Task: estimate the PBEsol on r²SCAN geometries result for the I2 stacking fault on (0001) in Ti [P63/mmc] (in a short supercell) (remark: the same calculation in r2SCAN missed its lab check on alloys).
Answer: fault energy 326 mJ/m²

Q: What does r2SCAN meta-GGA give for the intrinsic-type stacking fault on the (111) plane of cubic indium arsenide [F-43m] (at an electron carrier density n_e of 10×10^20 cm^-3) (remark: not checked against measurements)?
A: The fault energy is 41.9 mJ/m².